Calculations on GeS3 [No. 11] (constrained to the GeSe3 lattice) with LDA (remark: doubtful: the gap is so narrow that the bands may be crossed or inverted) yield a calculated bandgap of 0.13 eV. As measured, unstrained GeS3 (amorphous) has an optical gap of 2.73 eV.
Calculations on CaMgPt4 [F-43m] with SevenNet-0 (machine-learned potential) yield a volume per atom of 18.3 Å³/atom.
Calculations on GaAlSbAs [No. 25] with LC-ωPBE yield a calculated Eg (direct) of 5.244 eV and a median of the optical transition energies of 8.737 eV.
Calculations on POF [P21] (+2.4% uniaxial strain along [001]) with SG4 yield an average electron effective mass of 1.41 m_0.
Calculations on Mn4GaC2As [No. 187] with r²SCAN yield a net magnetic moment μ of 1.17 μ_B/atom.
Calculations on TiRhCu2 [I4/mmm] with r²SCAN yield a volume per atom of 13.0 Å³/atom.
Calculations on Li2MgGeTe4 [No. 82] with BEEF-vdW yield an average electron effective mass of 0.53 m_0.
With HSE, we obtain for TaNbO5 [No. 129] a calculated Eg (direct) of 4.197 eV.